Computed values

AlGaAg2Te4 in No. 82
functional: DFT-r2SCAN
bulk modulus: 47 GPa

Mg2AsN3 in Cmc21
functional: DFT-r2SCAN
bulk modulus: 141 GPa

Ga2Sr3O6 in No. 139
functional: DFT-r2SCAN
bulk modulus: 126 GPa

Ti4ZnN3 in No. 194
functional: DFT-r2SCAN
bulk modulus: 201 GPa